First-principles data

## Hf<sub>3</sub>TiO<sub>8</sub> (space group P-4m2, tetragonal)
LDA results
calculated direct band gap: 2.195 eV

## β-quartz SiO<sub>2</sub>, under uniaxial strain of +3% in the [0001] direction, other dimensions fixed
LDA results
calculated VBM–CBM gap: 5.3 eV
measured: unstrained SiO2 (quartz, P3121): band gap = 9.0 eV (approximate)

## AgBeAs (space group P63/mmc)
GGA-PBE results
ΔH<sub>f</sub>: 0.1 eV atom⁻¹

## Al<sub>4</sub>AsPSb<sub>2</sub> (space group Pm, monoclinic), pressurized to 3 GPa
RPBE+D3(BJ) results
calculated direct band gap: 0.780 eV

## AlSb (space group F-43m), +1.6% uniaxial strain along [110], other dimensions held
PBE+D3(BJ) results
minimum optical phonon frequency ω<sub>min</sub> at the Γ point (imaginary modes negative): 310.2 1/cm

## CsCl-type PdLi, +1% equibiaxial strain in (001)
PET-OMAD-S (machine-learned potential) results
strain energy per atom: 0.715 meV/atom
average of the two in-plane principal stresses (tension taken as positive): 0.907 GPa

## YCl<sub>3</sub>, sheet
LDA results
conduction-band effective mass: 1.47 mₑ

## Ga<sub>2</sub>PBr (space group P-6m2, hexagonal)
HSE06@PBE results
calculated direct band gap: 1.448 eV